- amorphous SiO2 with 4.1 OH per nm², etch step (*O)3Si(OH) + HCl(g) → (*O)2SiCl(OH) + *OH (HCl breaking the Si-O back bond), at a site where one Si atom starts bonded to O at 1.59, O at 1.61, O at 1.64, O at 1.65 Å, 1.45 nm² cell: r2SCAN+rVV10 (remark: one patch of a glass that a learned potential made; one site of one small amorphous model; the surface is metastable, as it has a lower form) Bader atomic charge of the reacting silicon atom in the transition-state structure 3.29 e, Bader atomic charge of the reacting oxygen atom in the transition-state structure -1.57 e, Bader atomic charge of the reacting chlorine atom in the transition-state structure -0.73 e, Bader atomic charge of the reacting hydrogen atom in the transition-state structure 0.66 e